First-principles data

formula	space group	system	functional	result
AcSi2	P42/mmc	-	r2SCAN+rVV10	G-modulus 32 GPa; Young's modulus E 85 GPa
Ca4ThB10C10	P4/m	-	r2SCAN	density ρ 3.84 g/cm^3; decomposition energy (negative if stable) 0 meV/atom; crystal binding energy relative to isolated atoms 6.53 eV atom⁻¹; density of states at the Fermi energy 0.12 per eV per atom
AuSi7P16O56	P-1	-	r2SCAN	density ρ 3.17 g/cm^3; decomposition energy (negative if stable) 27 meV/atom; crystal binding energy relative to isolated atoms 5.46 eV atom⁻¹
WTa3Zn2Ba6O18	I4/mmm	-	r2SCAN	magnetization M 0.00 Bohr magnetons per atom
SnLa4O4Cl2	I4/mmm	-	r2SCAN+rVV10	density ρ 5.72 g/cm^3; decomposition energy (negative if stable) 4 meV/atom; crystal binding energy relative to isolated atoms 6.34 eV atom⁻¹
Pr23TlAs8O48	P1	-	r2SCAN	average volume per atom 16.0 Å3/atom
Na12Nb4O15(O2)	Cm	(20-1) surface	r2SCAN	specific surface energy 0.71 J/m^2
GaRbS2	C2/c	-	r2SCAN+rVV10	magnetization M 0.00 Bohr magnetons per atom
CdLaSrSbO6	Pc	-	HSEsol	calculated energy band gap 4.16 eV
TlIr8W	I4/mmm	-	r2SCAN	area-weighted mean surface energy from the Wulff construction 0.64 J/m^2; Wulff area ratio A_{hkl}/A_total for the dominant form 83 %; Wulff shape flatness 9.06; elongation of the equilibrium crystal habit 1; sphericity (Wulff construction) 0.47
Al7Gd4Ca2Si3O23N	C2	-	r2SCAN	average volume per atom 10.9 Å3/atom
Hf3MnSe7	R-3	-	r2SCAN+rVV10	average volume per atom 25.5 Å3/atom
Au2ReNb3	P2/m	-	r2SCAN	formation enthalpy -0.18 eV atom⁻¹
OsAsP	Pmn21	-	r2SCAN	compression modulus 200 GPa
BeK4As2	R-3m	-	HSE06	calculated energy band gap 1.61 eV
Ti12SiN16	I-43m	-	r2SCAN	G-modulus 173 GPa; Young's modulus E 425 GPa